- amorphous indium-gallium oxide (1:1 In:Ga), In atom (with a share of the trapped electrons; neighbours O at 2.12, 2.14 and 2.16 Å; H at 2.11 Å; nearest metal In at 2.83 Å; 2.11 Å from the defect) at an O vacancy holding one H (charge -1; as H on metal; the missing O was bonded to 2 In and 1 Ga; nearest metals Ga at 1.7 Å, In at 2.3 Å, In at 2.4 Å, Ga at 3.1 Å and In at 3.2 Å): DFT-r2SCAN (remark: not checked against measurements; a learned potential made the glass; metals trap two of the electrons, and in HSE06 such forms are almost never as stable as charge +1; without the cell's charged background, about 0.2 eV higher per unit of positive charge; with the core hole its sign may differ) initial-state In 1s binding-energy shift (relative to its element's mean in the defect-free film) 0.46 eV, initial-state In 1s binding-energy shift (relative to the same atom without the defect) 0.61 eV
- initially bare MgO(100) after substitution of 8.5 O per nm², each by 2 F, reaction O(surface) + 2 HF(g) → 2 F(surface) + H2O(g), 1.41 nm² cell: rev-vdW-DF2//r2SCAN+rVV10 (remark: not checked against measurements; a rebuilt layer, which a real surface needn't reach) mean reaction energy (from zero up to this coverage) -2.17 eV, mean reaction energy (from 5.7 per nm² up to this coverage) -2.23 eV
- two-atom system of uncharged Cl and Ru in free space, lowest electronic state found, the interaction energy over the bare nuclei's repulsion: scalar-relativistic r2SCAN (remark: not checked against measurements) screening function (0.6 Å apart) 0.0434, screening function (0.7 Å apart) 0.0307, screening function (0.8 Å apart) 0.0215, screening function (0.9 Å apart) 0.0146, screening function (1 Å apart) 0.00980, screening function (1.1 Å apart) 0.00662
- Ti (space group No. 194), randomly placed P atoms on Ti sites, 3.1 per 100 lattice sites: r2SCAN on PBEsol geometries density of states at the Fermi level 0.87 states/(eV atom)
- hydroxylated monoclinic HfO2(-111) with 2.3 terminal and 2.3 bridging OH per nm², after adsorption of 4.6 HF per nm², removal of one surface atom as H2O(g), 1.31 nm² cell: RPBE//r2SCAN+rVV10 (remark: not checked against measurements; a rebuilt layer, which a real surface needn't reach; an upper bound) removal energy (at the easiest site found, with any ligands taken from the surface) 0.64 eV
- gas-phase reaction Hf(CF3)Cl3 → HfCl3 + CF3: ωB97M-V//PBE0-D3(BJ) (remark: not checked against measurements) bond dissociation enthalpy at 298 K 303.2 kJ/mol, Gibbs energy of reaction at 298 K and 1 bar 252 kJ/mol, Gibbs energy of reaction at 500 K and 1 bar 216 kJ/mol, Gibbs energy of reaction at 700 K and 1 bar 180 kJ/mol
- gaseous SOF, name: fluorooxosulfur: CCSD(T)//ωB97X-D3(BJ) adiabatic electron affinity 1.35 eV
- ionizing electron–AlCl3(CO) collision in the gas phase that yields the AlCl3 cation, a neutral CO fragment and 2 free electrons: CCSD(T)//ωB97X-D3(BJ) (remark: not checked against measurements) thermochemical threshold energy at 0 K 12.01 eV
- O-precovered Ru(0001) (0.25 ML, hcp sites, 2×2), C atom (bonded to H and 2 C) of intact adsorbed Pt(MeCp)Me3, coverage 0.99 per nm²: r2SCAN ΔSCF on r2SCAN+rVV10 geometries (remark: not checked against measurements; partly dissociated, with a bond stretched by over 18%) core-level C 1s binding-energy shift (relative to C bonded to H, 2 C and Pt in gaseous Pt(MeCp)Me3, 1.42, 1.43 and 2.33 Å from its heavy neighbours, after adding the adsorbate-free surface's work function) -1.50 eV, initial-state part of the C 1s shift (relative to C bonded to H, 2 C and Pt in gaseous Pt(MeCp)Me3, 1.42, 1.43 and 2.33 Å from its heavy neighbours, after adding the adsorbate-free surface's work function) 0.51 eV, final-state (screening) part of the C 1s shift (relative to C bonded to H, 2 C and Pt in gaseous Pt(MeCp)Me3, 1.42, 1.43 and 2.33 Å from its heavy neighbours, after adding the adsorbate-free surface's work function) -2.01 eV
- Mo3Si (space group No. 223), free-standing 0.43 nm thick (110) film, 5 atomic layers, both faces Si-terminated, 300 K, current along [001]: PBEsol on rescaled r2SCAN geometries (remark: not checked against measurements) ballistic conductance per width 3.18 G₀/nm, ballistic conductance per cross-sectional area 0.574 ×10¹⁵ S/m², ratio to the bulk's ballistic conductance per area 0.708, ratio to the bulk's conductivity (at the same constant relaxation time) 0.598
- amorphous SiO2 with 1.4 free OH per nm², reaction Si* + HCOOH(g) → Si(HCOO)* + H* (on O) at a top Si atom (originally bonded to 4 O), 1.45 nm² cell: ωB97M-V//r2SCAN+rVV10 (remark: not checked against measurements; one patch of a glass that a learned potential made; the site is in a strained three-membered ring; the surface is metastable, as it has a lower form) reaction energy of the ligand's uptake -1.67 eV
- aqueous conversion of [CoF3(H2O)3] (octahedral, singlet) to [CoF3(H2O)3] (octahedral, quintet): ωB97M-V/SMD//B3LYP-D4 with no outer waters (remark: not checked against measurements) standard Gibbs energy change at 25 °C -12.1 kJ/mol
- the reaction Cu(iPr-amd)* → Cu(CH3CH(CH2)NC(CH3)NCH(CH3)CH3)* + H* on Al-terminated θ-CuAl2(001) precovered with 15.9 Al per nm², 1.83 nm² cell, iPr-amd: N,N'-diisopropylacetamidinate: rev-vdW-DF2 (remark: this method missed its lab check on clean surfaces' barriers; the clean surface was searched harder than the layer) energy of the transition state less that on the clean surface, both relative to the gas 0.24 eV
- rutile SnO2 (space group P42/mnm), N on O's site, charge +3, spin 1, about C1 symmetry, nucleus: O with 1 N at 1.27 Å and 2 Sn at 2.30 to 2.31 Å, 1.27 Å from the atom with the most spin: DFT-HSE06 (remark: this charge is never the stable one) isotropic ¹⁷O hyperfine coupling a -20.8 MHz, axial ¹⁷O hyperfine coupling b (A∥ = a + 2b) 20.5 MHz, quadrupole coupling eQVzz/h of ¹⁷O -8.46 MHz, field-gradient asymmetry η 0.09, net spin on the atom (in its Voronoi cell) 0.450 electrons, net s spin on the atom (in its PAW sphere) 0.007 electrons
- nitrogen incorporated in place of oxygen in the amorphous InGaZnO4 network, at an O site originally bonded to Zn at 1.97 Å, Ga at 2.01 Å, In at 2.11 Å, In at 2.54 Å: HSE06 (relaxed in HSE06) (remark: a learned potential made the glass; not checked against measurements, and a related check on crystals missed; one site in one model) reaction energy of filling the O vacancy (negative if favourable) (from ½N2, charge 0 when empty and -1 when filled, Fermi level at the conduction band minimum) 0.65 eV, reaction energy of filling the O vacancy (negative if favourable) (from ½N2, charge +2 when empty and -1 when filled, Fermi level at the conduction band minimum) 0.14 eV
- P42/nmc tetragonal Hf0.5Zr0.5O2, Sr on 6.25% of cation sites, compensating O vacancies on 3.12% of O sites, clamped to the polar phase's (001) plane at 0% biaxial strain, in its own lowest orientation, one quasi-random Hf15Zr15Sr2O62 cell: HSE06 on r2SCAN+rVV10 geometries (remark: not checked against measurements; the tetragonal cell is distorted, and is tetragonal only on average) theoretical band gap (counting any defect levels) 5.58 eV